Computed values

The removal of one surface atom as ZrF4(g) on initially clean m-ZrO2(001) with 11.2 HF/nm² adsorbed (rearranged structure) (1.07 nm² cell) was studied in rev-vdW-DF2//r²SCAN+rVV10 (remark: not checked against measurements; a rebuilt layer, which a real surface needn't reach; an upper bound), where its E_removal (easiest site found, any ligands from the surface) equals 4.36 eV.